Formula	Space group	Case	Functional	Remark	Result
CaPbCl2I2	P-1, #2	-	r2SCAN+rVV10	-	volume per atom 35.6 Å³/atom
ordered Mg2Ta0.5Nb0.5N3	Cm, #8	-	DFT-HSE06	-	calculated direct gap E_g,dir 4.022 eV
ordered Mo0.5W0.5S3	C2/m, #12	-	DFT-PBEsol	-	electronic density of states near the Fermi level (within about 0.4 eV) 0.570 states/eV per atom; Hill shear modulus 50.20 GPa; isotropic Young's modulus in the Voigt–Reuss–Hill (VRH) scheme 125.9 GPa; frequency of the highest optical mode at Γ in the computed cell 479.4 cm-1; Hill-averaged Poisson ratio 0.254; longitudinal sound speed in the polycrystalline material 5.385 km s⁻¹
Pb4SnTe5	R-3m, #166	-1% (0001) biaxial strain	MACE-MPA-0 (machine-learned potential)	without LO-TO splitting	highest Γ-point phonon frequency 141 cm-1
ScAuIn5	P4/mmm	-	PET-OMAD-S (machine-learned potential)	-	volume per atom 22.8 Å³/atom
InAl3Sb4	P-43m	at 2 GPa	mBEEF	-	volume per atom 29.6 Å³/atom
Cs2NaAuO	P4/mmm, #123	-	SCAN0	-	calculated E_gap 2.59 eV
ReSTe	F-43m, #216	-	DFT-PBEsol	-	ΔE_f -0.43 eV atom⁻¹
C2H2O4	P21/c	at 3 GPa	GW (G0W0@HSE06)	-	calculated direct gap E_g,dir 7.300 eV
V2CuAl	P4/mmm, #123	-	DFT-HSE06	without LO-TO splitting	highest Γ-point phonon frequency 369 cm-1
SnPb3STeSe2	Pmm2	-1% uniaxial strain along [100]	AM05	-	calculated direct gap E_g,dir 0.349 eV
BaGa2O4	I41/a, #88	-	HISS+SOC	-	average electron effective mass 0.34 m0